First-principles data

Calculations on Cd1 Hg2 Mg1 Se4 in No. 160 (R3m-ordered, unlike-pair fraction 40%) with DFT-PBEsol yield an energy measured from that of the R3m ordering with an unlike-pair fraction of 20% of 0.981 meV atom⁻¹.
With MACE-MPA-0 (machine-learned potential), we obtain for C4 Nb2 Ta1 W1 in No. 160 (R3m-ordered, unlike-pair fraction 10%) an energy measured from that of the R3m ordering with an unlike-pair fraction of 20% of 8.222 meV atom⁻¹.